SrMgIn3 [F222]; r²SCAN+D3(BJ); density of states within about 0.4 eV of the Fermi level 0.247 states/eV per atom
Zr2NbSb [P4/mmm]; PBEsol; elastic constant C33 227.8 GPa; elastic constant C44 64.16 GPa; Poisson's ratio (Hill average) 0.287; longitudinal speed of sound in a polycrystal 5.180 km/s; transverse speed of sound in a polycrystal 2.831 km/s; elastic Debye temperature 343.9 K
TiAg2Al9 [#123]; r2SCAN; lattice constant a 3.963 Å; lattice constant c 12.37 Å
Rh3Bi2S2 [#199], neutral point defect H_i, supercell size: 28 atoms; r2SCAN (remark: doubtful: the cells may differ in a second way, such as a distortion that only some of them made, so their differences needn't come from the stated change); density of states within about 0.4 eV of the Fermi level 0.414 states/eV per atom
YTaAl (1 0 0) [#129], 8.1 Å thin film; r2SCAN; work function 3.49 eV
W6Mo (1 0 1) [#139], 9.4 Å thin film; r2SCAN; surface energy 4.17 J/m2
MgV2ZrO6 [R3], neutral F interstitial, 40-atom cell; r2SCAN; net spin moment of the cell 15 μB; largest spin moment on one atom 1.594 μB
Ba2MgO3 [C2/c]; r2SCAN; volume 17.7 Å³/atom
Ta2NbW3Mo6 (0 0 1) [#71], 20.1 Å thin film; PBEsol; work function 4.64 eV
Rb6HgS4 [P63mc], Al substituting for Hg, 1 in 4; r²SCAN+D3(BJ)-ATM (remark: doubtful: the moment doesn't fit the electron count, so bands are partly filled on this k-mesh); net spin moment of the cell 0.778 μB; largest spin moment on one atom 0.021 μB
Zr4Co7Ge6 [Im-3m]; r2SCAN (remark: doubtful: a missing or small moment may come from starting with too little spin, or none); density of states within about 0.4 eV of the Fermi level 0.527 states/eV per atom
MnAlSi [#129]; optB86b-vdW+SOC; density of states within about 0.2 eV of the Fermi level 0.549 states/eV per atom; largest spin moment on one atom 1.571 μB; largest orbital moment on one atom, in size 0.018 μB
Pt3Pd7 (1 0 0) [#12], 6.9 Å thin film; HSEsol (remark: doubtful); density of states within about 0.2 eV of the Fermi level 0.972 states/eV per atom
ScMo2Al2In2 [#44]; HISS; longitudinal speed of sound in a polycrystal 6.038 km/s; transverse speed of sound in a polycrystal 3.442 km/s; elastic Debye temperature 434.6 K
AgTlSnF6 [#149]; r²SCANh; calculated widest gap near the Fermi level 4.129 eV; calculated gap between filled and empty levels 4.129 eV
AgCu2Al5 [#8], neutral point defect v_Cu (next to 7 Al and 5 Cu), supercell size: 24 atoms; PBEsol; density of states within about 0.4 eV of the Fermi level 0.316 states/eV per atom
Ti5Ir3 [#123], point defect Mo_Ti (site 3 of 3), 1 out of 20; r2SCAN; substitution energy 1.20 eV
MoSeTe [#58]; rVV10 (remark: without LO-TO splitting); top optical phonon 303 cm-1
Sr2SO5 [#5]; r2SCAN; energy of formation -1.79 eV/atom
Sc2AlSi2 (1 0 0) [#127], 9.8 Å thin film; LDA (remark: doubtful); density of states within about 0.2 eV of the Fermi level 0.644 states/eV per atom
SrSiAs2, (110) slab, slab thickness of about 10 Å, indexed in the ordered cell, As atoms nearest the surface replaced with P; HSE06; ionization energy 4.52 eV
Ti3Ta3V2C4 [#156], point defect Hf_Ta (site 2 of 3), 1 out of 12; optPBE-vdW (remark: doubtful); net spin moment of the cell 11.52 μB
Cs2HfBrI5 [#107], neutral point defect Hf_i, relative to the pure elements, supercell of 36 atoms; r2SCAN; defect formation energy 3.54 eV
La2AsSe (0 0 1) [#141], 12.1 Å thin film; r2SCAN; density of states within about 0.2 eV of the Fermi level 0.403 states/eV per atom
HfRh2Al5 [I4/mmm], (100) surface, 4.1 Å film; HSE06; density of states within about 0.2 eV of the Fermi level 0.621 states/eV per atom
Ca2AgIn (1 1 0) [#225], 5.3 Å thin film; PBEsol; surface energy 0.66 J/m2
CaPt2Ga2 (1 0 0) [#139], 4.1 Å thin film; HSEsol (remark: doubtful); density of states within about 0.2 eV of the Fermi level 0.468 states/eV per atom
Ir [P63/mmc], (0001) surface, 4.4 Å film; optPBE-vdW (remark: doubtful: it includes the strain energy of another functional's geometry); surface energy 2.34 J/m2
TaNb2W13 [#38]; MACE-MPA-0 (machine-learned potential); transverse speed of sound in a polycrystal 2.779 km/s; elastic Debye temperature 364.9 K
Fe2CoNi3 (11-20) [#164], 7.4 Å thin film; HSEsol (remark: doubtful: it includes the strain energy of another functional's geometry); surface energy 1.91 J/m2
ordered Cd0.5Hg0.5S0.625Te0.375 [#6], neutral point defect v_S (site 4 of 5), relative to the pure elements, supercell of 32 atoms; PET-OMat-S+D3(BJ) (machine-learned potential); defect formation energy 1.22 eV
SrMn2F6 (0 1 0) [#12], 6.1 Å thin film; CHGNet 0.3.0 (machine-learned potential) (remark: not the ground state); surface energy 0.32 J/m2